Simulation summary

[binary-encounter-Bethe (BEB) theory on G0W0 levels//ωB97X-D3(BJ)] gaseous Si(GeH3)F3, name: trifluoro(germyl)silane (remark: this method missed its lab check): maximum total electron ionization cross section σ_max = 9.86 Å²
[BEEF-vdW on rev-vdW-DF2 geometries] bare Mo(110), ordered monolayer of the carboxylic acid C8H8O2 (R-COOH → RCOO* + ½ H2, R = benzyl) (remark: this kind of calculation missed its lab check; at one density or more, a carboxylate has bent over, and binds through its carbon too): optimal packing density among 3.58, 4.09 and 4.77 (lowest energy per molecule) = 4.09 molecules/nm²
[r2SCAN+rVV10] α-cristobalite SiO2(101) slab bearing 4.9 single silanols (≡Si-OH) per square nanometer of surface, band of the Hf-O stretch of OH bonded to Hf (mixed with the bend of OH bonded to Hf; the 2nd highest in wavenumber of 3 such; one mode per cell) at the reacting site before the step Hf-O-H* + SiH(NMe2)3 → Hf-O-SiH(NMe2)2* + HNMe2 (earlier: HfCl4 binds at O-H and loses Cl as HCl, then H2O replaces the grafted group's Cl with OH, releasing HCl (three times)), lateral cell size 1.6 nm² (remark: such values missed their lab check in r2SCAN+rVV10; less sure, as it couples to atoms that were held): harmonic vibrational frequency = 616 cm-1
[r2SCAN+rVV10] amorphous InGaZnO4 with 6.9 OH/nm², band of the O-H stretch of weakly hydrogen-bonded OH bonded to two Zn (the higher in wavenumber of 2 such; one mode per cell) at the reacting site before the step O-MoO2Cl* + H2O → O-MoO2(OH)* + HCl (earlier: MoO2Cl2 binds at O-H and loses Cl as HCl), lateral cell size 1.2 nm² (remark: one small patch, and a learned potential made the glass): average bond length for the stretching mode = 0.965 Å, Cartesian IFC between the bonded atoms in the bond direction = 48.0 eV/Å², dHB(H···Cl) = 2.57 Å